Simulation summary

KBaAlF6 (potassium barium aluminum fluoride) (P63mc) by r2SCAN => density 4.15 g/cm³, energy above competing phases -1 meV/atom, cohesive energy 5.17 eV/atom
Ba2 F2 P2 Sn1 (P-4m2) by BEEF-vdW => density 4.72 g/cm³
SrZnAl2Si (strontium zinc aluminum silicide) (I4mm) by r2SCAN => density 3.90 g/cm³, energy above competing phases -3 meV/atom, cohesive energy 3.37 eV/atom, states at Fermi level 0.27 per eV per atom
CsNiF5 (cesium nickel fluoride) (Immm) by r²SCAN+rVV10 => density 4.43 g/cm³, energy above competing phases 61 meV/atom, cohesive energy 3.59 eV/atom
Al2 B2 O7 Sr1 (R32) by r2SCAN => density 2.73 g/cm³, energy above competing phases 22 meV/atom, cohesive energy 6.50 eV/atom
Br1 Cl4 Cs1 (P63/mmc) by r2SCAN => density 2.81 g/cm³, energy above competing phases 26 meV/atom, cohesive energy 2.06 eV/atom
In1 O4 Rb1 Si1 (Pna21) by r²SCAN+rVV10 => density 4.20 g/cm³, energy above competing phases 63 meV/atom, cohesive energy 5.21 eV/atom
K2 O6 Te1 Ti1 (Fm-3m) by r2SCAN => density 4.87 g/cm³, energy above competing phases 23 meV/atom, cohesive energy 4.66 eV/atom
Au1 Br4 Sb1 (C2) by r2SCAN => density 4.96 g/cm³, energy above competing phases 47 meV/atom, cohesive energy 2.35 eV/atom
Li-Nb-Co compound LiNbCo2 (Fm-3m), no spin by r2SCAN => density 7.43 g/cm³, cohesive energy 4.24 eV/atom, states at Fermi level 0.30 per eV per atom
Be3Al3C3N (R3m) by r2SCAN => density 2.86 g/cm³, energy above competing phases 61 meV/atom, cohesive energy 5.45 eV/atom
CsAuP (cesium gold phosphide) (Cmce) by r²SCAN+rVV10 => density 6.64 g/cm³, energy above competing phases -34 meV/atom, cohesive energy 3.30 eV/atom
scheelite-type NaReO4 by r2SCAN => density 5.49 g/cm³, energy above competing phases -191 meV/atom, cohesive energy 5.31 eV/atom [observed: density 5.24 g/cm³]
fluorite-type BiO2 by r2SCAN => density 9.89 g/cm³, energy above competing phases 190 meV/atom, cohesive energy 3.57 eV/atom, states at Fermi level 0.68 per eV per atom
LaIrP (P213) by r2SCAN => density 9.58 g/cm³, cohesive energy 6.17 eV/atom, states at Fermi level 0.43 per eV per atom
Ga2 Ge2 Mg1 O8 (P-3) by r2SCAN => density 4.39 g/cm³, energy above competing phases 69 meV/atom, cohesive energy 4.97 eV/atom